Computed values

RPBE//rev-vdW-DF2 predicts that the ruthenium (10-15) surface with adsorbed Al(CH<sub>3</sub>) (periodic surface cell of 1.35 square nanometres) (remark: not checked against measurements) has a mean formation energy per adsorbate (0.7 per nm², against Al(s), CH4(g) and H2(g)) of -1.24 eV, a mean formation energy per adsorbate (3.0 per nm², against Al(s), CH4(g) and H2(g)) of -1.06 eV, a mean formation energy per adsorbate (4.4 per nm², against Al(s), CH4(g) and H2(g)) of -0.99 eV, a mean formation energy per adsorbate (8.9 per nm², against Al(s), CH4(g) and H2(g)) of -0.53 eV and a mean formation energy per adsorbate (11.8 per nm², against Al(s), CH4(g) and H2(g)) of -0.15 eV.
r²SCAN+rVV10//rev-vdW-DF2 gives the molybdenum (321) surface with adsorbed CHC (periodic surface cell of 1.11 square nanometres) (remark: the surface itself rearranges; a forced packing, past saturation) a mean formation energy per adsorbate (12.6 per nm², against CH4(g) and H2(g)) of 3.11 eV.
optB88-vdW//rev-vdW-DF2 gives an adlayer of NH on Si-terminated C54-TiSi2(111) (1.36 nm² cell) (remark: not checked against measurements; the surface itself rearranges; lies above a mixture of thinner and denser layers in rev-vdW-DF2) a mean formation energy per adsorbate (8.8 per nm², against NH3(g) and H2(g)) of -0.58 eV.